Simulation summary

With rev-vdW-DF2, we obtain for the splitting of surface-bound SiH₃Cl into surface-bound SiH₂Cl and H on the Co/Si-terminated (100) face of CoSi already carrying 3.4 CO adsorbates per square nanometer (1.17 nm² surface supercell) a Si-H distance in the transition state (breaking bond) of 2.67 Å, a magnitude of the transition state's imaginary frequency (rigid slab) of 398 cm-1, a net Bader charge on the adsorbate in the transition state of -0.26 e and a zero-point correction to the forward barrier of -0.08 eV.

Calculations on Si₂H₆* + Cl* -> SiH₃SiH₂* + HCl* on Si/Ti-terminated Ti₅Si₃ (0001) with rev-vdW-DF2 (remark: the program warned about an electronic state; a much lower path may exist) yield a Si-H distance in the transition state (breaking bond) of 1.97 Å, a H-Cl distance in the transition state (forming bond) of 1.43 Å, a magnitude of the transition state's imaginary frequency (rigid slab) of 555 cm-1, a net Bader charge on the adsorbate in the transition state of -0.97 e and a zero-point correction to the forward barrier of -0.07 eV.

With rev-vdW-DF2, we obtain for the dissociation of SiH₃Cl* into SiH₂Cl* and H* on the Si-terminated (112) surface of tetragonal WSi₂ precovered with 14.5 Si/nm² (1.24 nm² surface supercell) (remark: the surface itself rearranges; the layer rearranges into a lower form than its reference; the search may have missed a lower arrangement of the layer) a Si-H distance in the transition state (breaking bond) of 1.66 Å, a magnitude of the transition state's imaginary frequency (rigid slab) of 51 cm-1, a net Bader charge on the adsorbate in the transition state of -0.30 e and a zero-point correction to the forward barrier of -0.04 eV.

Calculations on the reaction SiHCl3* → SiCl3* + H* on Si-terminated CoSi2(111) precovered with 16.1 Si per nm² (1.12 nm² cell) with rev-vdW-DF2 yield a Si-H distance in the transition state (breaking bond) of 1.67 Å, a magnitude of the transition state's imaginary frequency (rigid slab) of 240 cm-1, a net Bader charge on the adsorbate in the transition state of -0.35 e and a zero-point correction to the forward barrier of -0.11 eV.

Calculations on the dissociation of SiH₃Cl* into SiH₂Cl* and H* on the Si-terminated Mo₃Si(110) surface precovered with 8.9 Si atoms/nm² (1.35 nm² surface supercell) with rev-vdW-DF2 yield a Si-H distance in the transition state (breaking bond) of 1.74 Å, a magnitude of the transition state's imaginary frequency (rigid slab) of 130 cm-1, a net Bader charge on the adsorbate in the transition state of -0.29 e and a zero-point correction to the forward barrier of -0.08 eV.

Calculations on the reaction SiH4* → SiH3* + H* on Si-terminated tetragonal MoSi2(112) precovered with 2.4 (CH3)3CN per nm² (1.65 nm² cell) with rev-vdW-DF2 yield a Si-H distance in the transition state (breaking bond) of 1.68 Å, a magnitude of the transition state's imaginary frequency (rigid slab) of 517 cm-1, a net Bader charge on the adsorbate in the transition state of -0.28 e and a zero-point correction to the forward barrier of -0.07 eV.

Calculations on the reaction SiH3Cl* → SiH2Cl* + H* on Si-terminated TaSi2(10-12) precovered with 7.9 CH3 per nm² (1.53 nm² cell) with rev-vdW-DF2 (remark: the layer has a lower arrangement that the search missed; the surface itself rearranges) yield a Si-H distance in the transition state (breaking bond) of 2.06 Å, a magnitude of the transition state's imaginary frequency (rigid slab) of 145 cm-1, a net Bader charge on the adsorbate in the transition state of -0.84 e and a zero-point correction to the forward barrier of -0.06 eV.

With rev-vdW-DF2, we obtain for the reaction SiH₃Cl* → SiH₂Cl* + H* on Ni/Si-terminated NiSi(111) precovered with 1.9 (Cp) per nm² (1.54 nm² surface supercell) (remark: the surface itself rearranges) a Si-H distance in the transition state (breaking bond) of 1.95 Å, a magnitude of the transition state's imaginary frequency (rigid slab) of 436 cm-1, a net Bader charge on the adsorbate in the transition state of -0.21 e and a zero-point correction to the forward barrier of -0.05 eV.

Calculations on the SiH₂N(CH₃)₂–H bond-breaking step SiH₃N(CH₃)₂* → SiH₂N(CH₃)₂* + H* on Si-terminated NiSi₂(111) with 5.2 CH₂CHCH₂ nm⁻² preadsorbed (1.15 nm² surface supercell) with rev-vdW-DF2 (remark: the layer has a lower arrangement that the search missed; the surface itself rearranges; the search may have missed a lower arrangement of the layer; the barrier may be too low, as DFT didn't follow the whole path) yield a Si-H distance in the transition state (breaking bond) of 2.47 Å, a magnitude of the transition state's imaginary frequency (rigid slab) of 843 cm-1, a net Bader charge on the adsorbate in the transition state of -0.27 e and a zero-point correction to the forward barrier of -0.07 eV.

With rev-vdW-DF2, we obtain for the reaction SiH3CH3* → SiH2CH3* + H* on Si-terminated MnP-type RhSi(011) (axes b < a < c) precovered with 4.4 CH2CHCH2 per nm² (1.58 nm² surface supercell) (remark: the barrier may be too high, as the path starts above the reactants' lowest state; the saddle is mainly another motion than the bond's breaking) a Si-H distance in the transition state (breaking bond) of 1.59 Å, a magnitude of the transition state's imaginary frequency (rigid slab) of 59 cm-1, a net Bader charge on the adsorbate in the transition state of 0.03 e and a zero-point correction to the forward barrier of 0.00 eV.